crystal; space group; case; method; remark; result
CoPtIr2Ge2Si6; Pm; -; PBEsol; -; density of states within about 0.4 eV of the Fermi level 0.292 states/eV per atom
Hg₃WN₄; I4̄2m; +2% uniaxial strain along [001], other dimensions held; r2SCAN; -; "energy relative to the unstrained cell 2.577 meV/atom; uniaxial stress, positive in tension 2.825 GPa"
monoclinic Cu2GeS3; Cc; -2% biaxial strain in the (100) plane; HSE06; -; longest distance from Ge to its first shell of neighbours 2.305 Å
BeCd5Se6; P3m1; -; SevenNet-l3i5 (machine-learned potential); without LO-TO splitting; highest zone-center phonon frequency 494 cm-1
CsCl-type RuGa; -; +1.5% biaxial strain in the (001) plane, other dimensions held; r2SCAN; -; "mean distance to the nearest neighbour 2.624 Å; shortest distance from Ga to its first shell of neighbours 2.624 Å; longest distance from Ga to its first shell of neighbours 2.624 Å"
BeMgO₂; I4̄2d; -; HSE06; -; calculated band gap 6.53 eV
Zr₃IrCoNiAl₃; P6̄2c; -; SevenNet-0 (machine-learned potential); -; "shear modulus (Hill average) 21.42 GPa; Young's modulus (Hill average) 61.12 GPa; highest zone-centre vibration of the computed cell 275.1 cm⁻¹; energy relative to the P-6 order -7.219 meV/atom; Poisson's ratio (Hill average) 0.426; longitudinal speed of sound in a polycrystal 4.756 km/s"
AgMnTiS₄; Imma; +3% biaxial strain in the (001) plane; HSE06; -; calculated band gap 0.00 eV
MgAl₂Se₄; Aem2; -; MS-PBEl; -; hole mass (harmonic mean over directions) 1.272 m_e
HfZr₅C₃N₃; Cm; -3.6% biaxial strain in the (001) plane, other dimensions held; LAK; -; density of states within about 0.4 eV of the Fermi level 0.254 states/eV per atom
MgCdZn2Te4; P3m1; -; HSE06; -; "calculated smallest direct gap 2.006 eV; hole mass (harmonic mean over directions) 0.322 m_e"
ScAgSe₂; P3̄m1; +0.75% biaxial strain in the (10-10) plane; HSE12; -; calculated band gap 1.85 eV
ordered In₀.₆Al₀.₄P; R3m; -; optB88-vdW; -; hole mass (harmonic mean over directions) 0.251 m_e
CoCu; P3̄m1; at 10 GPa; PBEsol+DMFT; -; "largest lasting moment of a d shell in the paramagnet 0.704 μB; largest instantaneous moment of a d shell 1.583 μB; mass enhancement of the quasiparticles 2.019"
TiNiAl₆; C2; -2.4% uniaxial strain along [100]; HSE06; -; "density of states within about 0.4 eV of the Fermi level 0.283 states/eV per atom; energy relative to the unstrained cell 4.375 meV/atom; uniaxial stress, positive in tension -4.075 GPa"
Hg₂Zn₄SeTe₅; P3m1; -; r2SCAN; -; volume 29.6 Å³/atom
Co2P; Fm-3m; -; SevenNet-l3i5 (machine-learned potential); -; elastic Debye temperature 457.3 K
CdTiSeO₆; P3̄1c; on the lattice of CdTiTeO6; HSE06; -; calculated smallest direct gap 3.403 eV
ZrIr₆Al; P4/mmm; -2% uniaxial strain along [001]; PBEsol; -; calculated band gap 0.00 eV
Si3Sn; Fm-3m; -; PBEsol; -; "density of states within about 0.2 eV of the Fermi level 0.537 states/eV per atom; mean Fermi velocity 12.85 10⁵ m/s"
Au₃AgSn₄; R3; -; PBEsol; -; density of states within about 0.2 eV of the Fermi level 0.441 states/eV per atom
Sc₄SnSbTe₂; P2/m; -; MACE-MPA-0 (machine-learned potential); -; volume 25.8 Å³/atom
LiInPb₂O₆; P3̄1m; -; MACE-MPA-0 (machine-learned potential); -; "shear modulus (Hill average) 52.27 GPa; Young's modulus (Hill average) 136.5 GPa; elastic constant C11 215.9 GPa; elastic constant C12 102.9 GPa; elastic constant C13 65.31 GPa; elastic constant C33 171.9 GPa"
ordered InP₀.₅As₀.₅; P3̄m1; P-3m1 order with 12% unlike pairs; LDA; -; calculated band gap 0.00 eV
LiGe₂; R3̄m; -; r2SCAN; -; "density of states within about 0.2 eV of the Fermi level 0.325 states/eV per atom; mean Fermi velocity 7.095 10⁵ m/s"
AuCu₂Al; P4/mmm; -; r2SCAN; -; bulk modulus 154 GPa
C₂₂H₁₀Cl₄N₂; P1̄; at 1.5 GPa; r2SCAN+D3(BJ); -; mean electron effective mass 1.62 m_e
C30H36Br2N2S4; P-1; -; HSE06+D3; -; volume 10.8 Å³/atom
Nb₃Al₂; P4/mbm; at 20 GPa; r2SCAN; -; "lattice constant a 6.778 Å; lattice constant c 3.365 Å; density 7.147 g/cm³; mean distance to the nearest neighbour 2.516 Å; shortest distance from Al to its first shell of neighbours 2.403 Å; longest distance from Al to its first shell of neighbours 2.678 Å"
Ba₂MnNbO₆; Fm3̄m; spins alternating (111) planes; r2SCAN; -; "density 6.484 g/cm³; mean distance to the nearest neighbour 2.178 Å"
MnAl; Imma; spins ferromagnetic; HSE06; -; calculated band gap 0.00 eV
MgNi₂O₃; Immm; -; HSE06; -; net magnetic moment 0.67 μB/atom